DFT results

When Ru(0001) bearing a Cp adlayer (1.59 nm² of surface per periodic cell) is calculated with r²SCAN+rVV10//rev-vdW-DF2 (remark: not checked against measurements), the mean energy of formation per adsorbate from CH4(g) and H2(g) at 0.6 per nm² is 4.01 eV, the mean energy of formation per adsorbate from CH4(g) and H2(g) at 1.3 per nm² is 4.05 eV, the mean energy of formation per adsorbate from CH4(g) and H2(g) at 1.9 per nm² is 4.14 eV, the mean energy of formation per adsorbate from CH4(g) and H2(g) at 2.5 per nm² is 4.23 eV, the mean energy of formation per adsorbate from CH4(g) and H2(g) at 3.1 per nm² is 4.50 eV and the mean energy of formation per adsorbate from CH4(g) and H2(g) at 4.4 per nm² is 5.24 eV.

We ran ωB97X-D3(BJ) on gaseous Rh(CO)3(NO)⁺ (doublet, cation of: tricarbonyl(nitrosyl)rhodium) and found that its maximum Hirshfeld spin population on a single CO ligand is 0.02 and its Hirshfeld spin population on the nitrosyl ligand is 0.87.

We ran r²SCAN+rVV10 on monoclinic HfO2, space group P21/c, with Al on 6.25% and V on 6.25% of cation sites (cell and ions relaxed to zero stress, single Hf28Al2V2O64 SQS cell) and found that its effective CN of O is 3.1 and its mean bond length around O is 2.070 Å.

When W(NtBu)2(NMe2)2 adsorbed on a free monolayer of MoS2 (coverage 0.72 per nm², intact) is calculated with HSE06-D3//r²SCAN+rVV10 (remark: not checked against measurements), the energy of adsorption, negative when adsorption is favorable is -1.22 eV.